Calculated properties

Within PBEsol on HSE06 geometries, the model's 3 In atoms bonded to three O and two As in the In0.5Ga0.5As in a stack of Al2O3 on cation-terminated In0.5Ga0.5As(001) (remark: atoms' shifts narrowly missed their lab check; one small model of the interface; the alloy is an ordered stand-in) is found to have a ⟨ΔEB⟩ of In 3d (initial state, zero at the mean line inside the In0.5Ga0.5As) of -0.23 eV, a minimum indium 3d binding energy shift excluding final-state effects, measured from the average line inside the In0.5Ga0.5As of -0.53 eV and a maximum indium 3d binding-energy shift neglecting final-state relaxation, relative to the In0.5Ga0.5As-interior mean of -0.01 eV.
Within PBEsol on HSE06 geometries, the model's 40 In atoms bonded to four P in the InP in a stack of Al2O3 on In-terminated InP(001) (remark: atoms' shifts narrowly missed their lab check; one small model of the interface) is found to have a ⟨ΔEB⟩ of In 3d (initial state, zero at the mean line inside the InP) of 0.00 eV, a minimum indium 3d binding energy shift excluding final-state effects, measured from the average line inside the InP of -0.12 eV and a maximum indium 3d binding-energy shift neglecting final-state relaxation, relative to the InP-interior mean of 0.09 eV.
Within PBEsol on HSE06 geometries, the model's 16 In atoms bonded to two As and two P in the InP in a stack of pseudomorphic In0.5Ga0.5As/InP(001) (remark: atoms' shifts narrowly missed their lab check; one small model of the interface; the alloy is an ordered stand-in; includes this model's interface dipole) is found to have a ⟨ΔEB⟩ of In 3d (initial state, zero at the mean line inside the In0.5Ga0.5As) of 0.04 eV, a minimum indium 3d binding energy shift excluding final-state effects, measured from the average line inside the In0.5Ga0.5As of 0.02 eV and a maximum indium 3d binding-energy shift neglecting final-state relaxation, relative to the In0.5Ga0.5As-interior mean of 0.05 eV.
Within PBEsol on HSE06 geometries, the model's 17 In atoms bonded to five O in the amorphous In2O3 in a stack of HfO2 on In2O3 (both amorphous) (remark: atoms' shifts narrowly missed their lab check; one small model of the interface) is found to have an average initial-state binding-energy shift ΔEB of the In 3d level from its mean in the interior of the amorphous In2O3 of 0.00 eV, a lower end of the range of initial-state In 3d binding energy shifts from the average line inside the amorphous In2O3 of -0.20 eV and a maximum initial-state In 3d core-level shift relative to the mean line inside the amorphous In2O3 of 0.31 eV.
The model's 46 In atoms bonded to six O in the bixbyite In2O3 in a stack of bixbyite-In2O3(001)/a-Al2O3 heterostructure was studied in PBEsol on HSE06 geometries (remark: atoms' shifts narrowly missed their lab check; one small model of the interface), where its mean initial-state In 3d binding-energy shift (relative to the mean line inside the bixbyite In2O3) equals 0.03 eV, its lowest initial-state In 3d binding-energy shift (relative to the mean line inside the bixbyite In2O3) equals -0.21 eV and its highest initial-state In 3d binding-energy shift (relative to the mean line inside the bixbyite In2O3) equals 0.59 eV.
Within PBEsol on HSE06 geometries, the model's 6 In atoms bonded to six O in the amorphous InGaZn4O7 in a stack of Al2O3 on InGaZn4O7 (both amorphous) (remark: atoms' shifts narrowly missed their lab check; one small model of the interface) is found to have an average initial-state binding-energy shift ΔEB of the In 3d level from its mean in the interior of the amorphous InGaZn4O7 of -0.16 eV, a lower end of the range of initial-state In 3d binding energy shifts from the average line inside the amorphous InGaZn4O7 of -0.71 eV and a maximum initial-state In 3d core-level shift relative to the mean line inside the amorphous InGaZn4O7 of 0.27 eV.
The model's 5 In atoms bonded to three O and two As in the InAs in a stack of HfO2 on In-terminated InAs(001) was studied in PBEsol on HSE06 geometries (remark: atoms' shifts narrowly missed their lab check; one small model of the interface), where its ⟨ΔEB⟩ of In 3d (initial state, zero at the mean line inside the InAs) equals -0.31 eV, its minimum indium 3d binding energy shift excluding final-state effects, measured from the average line inside the InAs equals -0.43 eV and its maximum indium 3d binding-energy shift neglecting final-state relaxation, relative to the InAs-interior mean equals -0.16 eV.